Boltzmann equation in PET-MAD, on a structure that the potential relaxed and DFT didn't gives CaTiCl$_{6}$ in P321 (temperature: 300) a fractional contribution of the wave-like channel to κ$_{ph}$ at T = 300 K from the BTE using a machine-learning potential (MLP) of 42.56 %, a four-phonon scattering fraction for heat-carrying phonons at 300 K (BTE, MLIP) of 17.2 %, a MLIP-BTE mean free path Λ$_{50}$ at 50% thermal conductivity accumulation at 300 K of 11.6 nm, a 300 K lattice thermal conductivity (LTC) along a from the Peierls–Boltzmann equation using a machine-learned potential of 0.75 W m-1 K-1, a lattice thermal conductivity along the b axis at 300 K from the Boltzmann transport equation with a machine-learning potential of 0.75 W m-1 K-1 and a lattice thermal conductivity along [001] at 300 K obtained by solving the BTE with MLIP force constants of 0.98 W m-1 K-1.
Boltzmann equation in PET-MAD, on a structure that the potential relaxed and DFT didn't predicts that ordered K$_{0.5}$Na$_{0.5}$GaSb$_{4}$ in Pmn2$_{1}$ (temperature: 300) has a fractional contribution of the wave-like channel to κ$_{ph}$ at T = 300 K from the BTE using a machine-learning potential (MLP) of 13.95 %, a four-phonon scattering fraction for heat-carrying phonons at 300 K (BTE, MLIP) of 17.9 %, a MLIP-BTE mean free path Λ$_{50}$ at 50% thermal conductivity accumulation at 300 K of 9.5 nm, a 300 K lattice thermal conductivity (LTC) along a from the Peierls–Boltzmann equation using a machine-learned potential of 1.43 W m-1 K-1, a lattice thermal conductivity along the b axis at 300 K from the Boltzmann transport equation with a machine-learning potential of 0.34 W m-1 K-1 and a lattice thermal conductivity along [001] at 300 K obtained by solving the BTE with MLIP force constants of 0.37 W m-1 K-1.